formula & space group & case & method & result \\
\hline
Mg2C & Fm-3m & +2.25% biaxial strain in the (110) plane, other dimensions held & B3LYP & calculated direct gap Eg,dir 2.492 eV \\
Si2GeSn & P3m1 & -3% biaxial strain in the (10-10) plane & DFT (r2SCAN) & unit cell dimension c 6.556 angstrom; D_calc 4.464 g/cm3; average distance from each atom to its closest neighbor 2.411 angstrom; shortest Sn nearest-neighbour distance 2.530 angstrom; d_max from Sn to its first coordination shell 2.547 angstrom; (10-10) out-of-plane strain 1.655 % \\
monoclinic sodium lanthanum yttrium selenide Na2LaYSe4 & P2/m & - & PBEsol+SOC & calculated E_gap 1.78 eV \\
tetragonal AsCaGeRu2 & I4mm & biaxially strained by +1% in the (100) plane, cell otherwise fixed & rVV10 & density of electronic states g(E) within roughly 0.2 eV on either side of the Fermi level 0.581 states/eV per atom; strain energy Es 2.560 meV per atom; average in-plane stress (tensile positive) 2.142 GPa \\